First-principles data

Q: What does r²SCAN ΔSCF on r²SCAN+rVV10 geometries give for a C atom (in C9H17N2O3Zr; bonded to 2 H, N and O) of the adsorbed product of the step O-Zr(C5H5)(NMe2)2* + O3 → O-Zr(C5H5)(NMe2)(NMeCH2-OOOH)* (earlier: ZrCp(NMe2)3 binds at O-H and loses NMe2 as HNMe2) on (101) surface of α-cristobalite SiO2 with a single-silanol density of 4.9 nm⁻² (adsorbed at an areal density of 0.61/nm²) (remark: not checked against measurements; the product may have lower forms)?
A: The C 1s CLS, final-state part, vs. C bonded to 3 H and N in ZrCp(NMe2)3(g) is -0.72 eV.

Q: What does DFT (PBEsol) give for the band of the antisymmetric deformation of CH3 bonded to C (4 modes per cell) at the reacting site before the step O-AlMe(OiPr)* + H2O → O-Al(OH)(OiPr)* + CH4 (earlier: AlMe2(OiPr) monomer binds at O-H and loses Me as CH4) on a-InGaZnO4 with 6.9 surface OH sites per nm² (simulation cell of 1.2 nm²) (remark: not checked against measurements; one small patch, and a learned potential made the glass)?
A: The infrared intensity I_⊥ (per cell, field perpendicular to the surface plane) is 6.5 km/mol.

Task: estimate the r²SCAN+rVV10 result for the band of the antisymmetric N-C stretch of CH3 bonded to N (2 modes per cell) at the reacting site before the step N-Hf(NH2)(NMe2)2* + NH3 → N-Hf(NH2)2(NMe2)* + HNMe2 (earlier: Hf(NMe2)4 binds at N-H and loses NMe2 as HNMe2, then NH3 replaces the grafted group's NMe2 with NH2, releasing HNMe2) on β-Si3N4(0001) with 6.0 NH2 and 6.0 NH per nm² (1.5 nm² cell) (remark: not checked against measurements).
Answer: infrared intensity I_⊥ (per cell, field perpendicular to the surface plane) 9.4 km/mol

Q: What does PBEsol on HSE06 geometries give for the zirconium-oxygen pair (Zr_Hf–O_i) in monoclinic hafnia (space group P21/c) (charge +1, spin 1/2, about C1 symmetry, nucleus: Zr with 8 O at 2.10 to 2.29 Å, part of the defect, 2.18 Å from the atom with the most spin) (remark: this charge is never the stable one)?
A: The spin density integrated over the atom's Voronoi cell is -0.010 electrons.

Task: estimate the r²SCAN on r²SCAN+rVV10 geometries result for the reaction Ge-S + HBr → Ge-Br + H-S of one molecule with one Ge-S bond in amorphous GeS2 (at one 2.22 Å bond picked as typical, with the attacked Ge bonded to 4 S, and the leaving S to 2 Ge at an angle of 106° to the bond) (remark: not checked against measurements; a learned potential made the glass).
Answer: energy of the pre-reaction complex relative to the gas-phase molecule and the bare glass -0.03 eV

Task: estimate the r2SCAN meta-GGA result for Ti segregated at the Σ9 (221)[1-10] symmetric tilt grain boundary in fcc Ir (one impurity atom per 0.89 nm²) (remark: this method missed its lab check).
Answer: segregation energy at the preferred site with respect to the substitutional position in bulk Ir (negative = exothermic) -0.23 eV

Task: estimate the rev-vdW-DF2//r²SCAN+rVV10 result for the etch step (*Si)2CH2 → the surface without it + CH2(g) (CH2 leaving; once the site has reacted with 1 H2) on 4H-SiC(000-1) surface terminated by one H on every topmost C atom (cell area 0.98 nm²) (remark: r2SCAN+rVV10 missed its lab check on barriers; a spin crossing wasn't calculated; no saddle was found; on the hexagonally stacked one of this polytype's two terraces).
Answer: forward activation energy 4.55 eV

Task: estimate the r²SCAN+rVV10 result for a short-circuited CoAl/PbZr0.5Ti0.5O3/CoAl (001) heterostructure with Co-terminated CoAl and with PbZr0.5Ti0.5O3 in the tetragonal P4mm phase (16 cation planes thick, ending in (Zr,Ti)O2 below and PbO above, ordered alloy, CsCl-type CoAl strained to fit the film, abrupt single-domain model, polarized away from the top interface, planes counted from the interface that the polarization points away from) (remark: not checked against measurements).
Answer: LDOS at E_F (cation plane 7) 1.4e-05 per eV per cation, LDOS at E_F (cation plane 8) 1.1e-06 per eV per cation, LDOS at E_F (cation plane 9) 1.8e-06 per eV per cation, LDOS at E_F (cation plane 10) 1.3e-06 per eV per cation, LDOS at E_F (cation plane 11) 8.4e-06 per eV per cation and LDOS at E_F (cation plane 12) 5.8e-05 per eV per cation

Q: What does PBEsol on r²SCAN geometries give for Sn at an Ru site in a-Ru80P20 (mean across local environments, one per site) (remark: not checked against measurements; a learned potential made the glass)?
A: The E_sub (vs. bulk Sn and bulk Ru) is 0.05 eV.

Q: What does r²SCAN+rVV10 give for a surface Ga atom (bonded to 3 F and 3 O; 1.5 Å below the adsorbate-free surface's top heavy atom) beside reacted SiMe3Cl (split into C3H9Si (on F) and Cl (on Ga)) on fluorinated β-Ga2O3(010) with 2.9 terminal F and 8.7 μ-F per nm² (adsorbed at an areal density of 0.73/nm²) (remark: the surface is metastable, as it has a lower form; other products may be lower)?
A: The Ga-F bond length (min) is 1.78 Å, the longest Ga–F bond length is 2.05 Å, the Ga-O bond length (min) is 1.88 Å and the longest Ga–O bond length is 2.09 Å.

Task: estimate the DD-RSH-CAM result for substitutional phosphorus on the selenium site (P_Se) in ordered Mg0.5Zn0.5Se (space group P-4m2) (alloy with ordered site occupancies) (remark: this method missed its lab check on levels).
Answer: emission linewidth at 300 K for electron capture by the 0 charge state 0.43 eV

Q: What does HSE06 hybrid DFT give for Be on Ga's site next to Zn on Ga's site in wurtzite GaN (space group P63mc) (charge -1, spin 1/2, about C1 symmetry, nucleus: N with 1 Be at 1.83 Å and 3 Ga at 1.94 to 1.95 Å, 2.82 Å from the atom with the most spin)?
A: The isotropic part of the nitrogen-14 hyperfine tensor is 11.5 MHz, the ¹⁴N anisotropic hyperfine constant b (A∥ = a + 2b) is 3.90 MHz, the ¹⁴N nuclear quadrupole coupling constant is -0.65 MHz, the asymmetry parameter η is 0.50, the spin density integrated over the atom's Voronoi cell is 0.073 electrons and the site-projected net spin of s character (PAW sphere) is 0.005 electrons.

Q: What does PBEsol ΔSCF on HSE06 geometries give for a Si atom (bonded to 3 C at 1.97 to 2.01 Å; 3.0 Å from the defect's centre; 0.5 Å into the 4H-SiC from the interface at the Si face (0001) of 4H-SiC) at an O vacancy with added H (charge -1; 1.6 Å into the amorphous SiO2 from the interface at the Si face (0001) of 4H-SiC) in a stack of nitrided 4H-SiC/SiO2 stack with (0001) and (000-1) interfaces (remark: atoms' shifts narrowly missed their lab check; one small model of the interface; a lower structure may be missing; the frozen core made Si's shifts 12% too large in test molecules)?
A: The Si 2p XPS chemical shift from the mean binding energy in the defect-free 4H-SiC interior is -2.02 eV, the initial-state contribution to the Si 2p core-level shift relative to the mean line position inside defect-free 4H-SiC is -1.91 eV and the core-hole screening component of the silicon 2p XPS shift from the mean peak position inside the 4H-SiC without the defect is -0.11 eV.

Q: What does transition-state theory on HSE06-D3(BJ)//r²SCAN+rVV10 give for the ligand transfer F* + TiCl4 → Cl* + TiFCl3, which hands Cl to a top Zr atom (originally bonded to 6 F) on amorphous form of ZrF4 (cell area 1.39 nm²) (remark: r2SCAN+rVV10 missed its lab check on barriers; a higher saddle may lie on the way; one site of one small amorphous model; the products lie above the transition state)?
A: The log10 of the rate of passing over the activation barrier in s⁻¹ per available site, gas reactant at 1 Torr, 350 °C is 4.1.

Q: What does r²SCAN+rVV10//rev-vdW-DF2 give for the reaction Ru(cymene)(chd)* → Ru(cyclo[CH2CHCHCHCHCH])(cymene)* + H* on Ru(0001) precovered with 7.5 O per nm² (1.59 nm² cell, chd: 1,3-cyclohexadiene, cymene: p-cymene) (remark: the same calculation in rev-vdW-DF2 missed its lab check on clean surfaces' barriers; includes a transfer of charge that depends on the cell, and is probably overstated)?
A: The activation energy from the adsorbed reactant is 0.52 eV.

Task: estimate the r²SCAN on r²SCAN+rVV10 geometries result for a C atom (bonded to 3 H and Al; one of 2 alike) of intact adsorbed AlMe2(OiPr) on a-Al2O3 (7.2 F/nm²) (adsorbed at an areal density of 0.90/nm²) (remark: one small patch, and a learned potential made the glass; the surface is metastable, as it has a lower form; a bond of the surface opens).
Answer: ground-state q_Bader(C) -0.75 e, Bader charge on core-ionised C, counting the hole's positive charge -1.37 e, adsorbate's uptake of Bader electrons in response to core ionisation (overstates the charge transfer) 0.06 and initial-state C 1s CLS range over like atoms (max − min) 0.06 eV

Task: estimate the r2SCAN meta-GGA result for an O atom (bonded to 1 Ga and 3 Zn; 3.35 Å from the defect) at interstitial H (charge -1; as a hydroxyl; nearest metals Zn at 2.4 Å, Zn at 2.4 Å, Zn at 2.4 Å, Zn at 2.7 Å and Ga at 2.9 Å) in amorphous GaZnO_x (Ga/Zn = 1/2) (remark: not checked against measurements; a learned potential made the glass; it may ionize in a larger cell; metals trap two of the electrons, and in HSE06 such forms are almost never as stable as charge +1; includes a lasting rearrangement of the glass; without the cell's charged background, about 0.2 eV higher per unit of positive charge; with the core hole its sign may differ).
Answer: initial-state chemical shift of the O 1s binding energy from its mean in the defect-free film -0.32 eV and initial-state O 1s core-level binding energy shift relative to the same atom in the defect-free structure 0.02 eV

Task: estimate the r²SCAN+rVV10 result for the reaction Ti-O + H2 → Ti-H + H-O of one molecule with one Ti-O bond in vitreous SrTiO3 (at a representative 1.74 Å Ti–O bond, attacked Ti coordinated by 5 O, leaving O by 1 Ti and 3 Sr at 111°, 127° and 142° to the bond) (remark: a learned potential made the glass).
Answer: theoretical electronic gap of the cell at k = 0 before the gas molecule enters 3.48 eV and theoretical zone-center band gap of the supercell with the intact molecule next to the reaction site 3.42 eV

Q: What does DFT (PBEsol) give for the antimony impurity atom on the (100) facet of Cu (copper) (space group Fm-3m) (Sb incorporated in the step-edge row by replacing one Cu, Sb–Sb spacing 7.6 Å along the step, steps running along [011] between 11.4 Å terraces on non-reconstructed vicinal (9 -1 1))?
A: The vertical distance above the unrelaxed step edge is 0.33 Å, the lateral position relative to the bulk-terminated step edge (lower-terrace side positive) is 0.06 Å and the shortest antimony-copper distance is 2.60 Å.

Task: estimate the LAK on r²SCAN geometries result for an In atom (bonded to 5 O; 2.74 Å from the defect) at an O vacancy holding two H (charge +2; as one H on metal and a hydroxyl; the missing O was bonded to 1 In, 1 Ga and 2 Zn; nearest metals Ga at 1.9 Å, Zn at 2.0 Å, In at 2.6 Å, Ga at 3.3 Å and Zn at 3.5 Å) in amorphous In-Ga-Zn-O (In:Ga:Zn = 1:1:4) (remark: such values missed their lab check, which had only other elements; a learned potential made the glass; the structure isn't a minimum in HSE06).
Answer: ¹¹⁵In quadrupolar coupling constant C_Q 274 MHz

Task: estimate the HSE06 hybrid DFT result for Sr on Al's site in YAl3N4 (space group Cm) (an ordered alloy, on the 2a site with 4 N neighbours at a mean 1.96 Å).
Answer: distance between Sr and its nearest neighbor N in the +1 charge state 2.36 Å, off-center distance of the Sr dopant, charge state +1 0.35 Å, distance between Sr and its nearest neighbor N in the 0 charge state 2.38 Å, off-center distance of the Sr dopant, charge state 0 0.13 Å, distance between Sr and its nearest neighbor N in the -1 charge state 2.38 Å and off-center distance of the Sr dopant, charge state -1 0.05 Å

Task: estimate the DD-r²SCAN result for the gallium-vacancy pair (Ga_In–V_In) in bixbyite indium(III) oxide (energetically preferred configuration in each charge state) (remark: the supercell may bias an open shell's anisotropy; not checked against measurements).
Answer: lowest (most negative or least positive) strain derivative of the formation energy among defect orientations, (001) biaxial tension, q = 0 51 meV/%, largest (most positive or least negative) strain derivative of the formation energy among defect orientations, (001) biaxial tension, q = 0 77 meV/%, minimum ∂E_form/∂ε over orientations, uniaxial tension along [110] with lateral relaxation, charge state 0 -26 meV/% and strain derivative of the defect formation energy for uniaxial stress along [110] (tensile strain positive), charge state 0, maximum over defect orientations 77 meV/%

Q: What does binary-encounter-Bethe (BEB) theory on Hartree-Fock orbitals with an ωB97M-V threshold give for gaseous InO (name: indium monoxide) (remark: this method missed its lab check)?
A: The maximum total EI cross section is 5.53 Å².

Task: estimate the r2SCAN meta-GGA result for an O atom (bonded to 1 In, 1 Ga and 1 Zn; 3.18 Å from the defect) at interstitial H (charge +1; as a hydroxyl; nearest metals Zn at 2.4 Å, In at 2.7 Å, In at 2.7 Å, Zn at 2.9 Å and Zn at 3.0 Å) in amorphous In-Ga-Zn oxide (In:Ga:Zn = 2:1:3) (remark: not checked against measurements; a learned potential made the glass; without the cell's charged background, about 0.2 eV higher per unit of positive charge; with the core hole its sign may differ).
Answer: initial-state chemical shift of the O 1s binding energy from its mean in the defect-free film -0.10 eV and initial-state O 1s core-level binding energy shift relative to the same atom in the defect-free structure 0.24 eV